Computed values

Compound & Space group & Theory & Remark & Result \\
\hline
orthorhombic CsLaCdSe$_{3}$ & Cmcm & r2SCAN+rVV10 & - & calculated minimum direct energy gap 2.57 eV \\
triclinic C$_{16}$H$_{15}$N$_{3}$O$_{3}$S & P$\bar{1}$ & HSE06 & - & calculated minimum direct energy gap 2.84 eV; calculated band gap in the presence of spin-orbit coupling 2.71 eV \\
rhombohedral K$_{2}$TlInCl$_{6}$ & R3 & HSE06 & - & calculated minimum direct energy gap 4.30 eV; calculated band gap in the presence of spin-orbit coupling 3.86 eV; calculated minimum direct band gap with spin-orbit coupling 4.22 eV \\
monoclinic TbTmSi$_{2}$O$_{7}$ & C2 & r2SCAN & 4f levels left out & calculated minimum direct energy gap 5.41 eV \\
monoclinic K$_{3}$Ra$_{2}$AmO$_{6}$ & C2/m & HSE06 & - & calculated minimum direct energy gap 2.61 eV \\
monoclinic LiCaCoF$_{6}$ & C2/c & HSE06 & - & calculated minimum direct energy gap 4.09 eV \\
RbYVBr6 & P-31c & HSE06 & - & calculated minimum direct energy gap 4.12 eV \\
monoclinic Cd$_{2}$ZnTe$_{3}$ & Cc & HSE06 & - & calculated minimum direct energy gap 1.76 eV; calculated band gap in the presence of spin-orbit coupling 1.47 eV; calculated minimum direct band gap with spin-orbit coupling 1.47 eV \\
monoclinic Ba$_{3}$CaIr$_{2}$O$_{9}$ & C2/c & HSE06 & - & calculated minimum direct energy gap 1.06 eV \\
monoclinic magnesium metavanadate & C2/m & GW (G₀W₀@r2SCAN) & - & calculated minimum direct energy gap 4.96 eV; renormalisation factor Z at the valence-band maximum 0.73; Z$_{CBM}$ 0.73 \\
HgNi2F6 & P-31m & HSE06 & - & calculated minimum direct energy gap 3.78 eV; calculated band gap in the presence of spin-orbit coupling 3.64 eV \\
CsReBr4 & Pbca & HSE06 & - & calculated minimum direct energy gap 2.55 eV \\
monoclinic AgNb(PO$_{4}$)$_{2}$ & C2/m & HSE06 & - & calculated minimum direct energy gap 3.05 eV; calculated band gap in the presence of spin-orbit coupling 2.94 eV \\
tetragonal Tl$_{2}$MnCl$_{2}$F$_{2}$ & I4/mmm & HSE06 & - & calculated minimum direct energy gap 4.14 eV; calculated band gap in the presence of spin-orbit coupling 3.87 eV \\
hexagonal NaSrSb & P$\bar{6}$2m & HSE06 & - & calculated minimum direct energy gap 1.58 eV; calculated band gap in the presence of spin-orbit coupling 1.43 eV; calculated minimum direct band gap with spin-orbit coupling 1.43 eV \\
Sr2La2MgTi3O12 & P21/c & HSE06 & - & calculated minimum direct energy gap 3.29 eV; calculated band gap in the presence of spin-orbit coupling 3.28 eV \\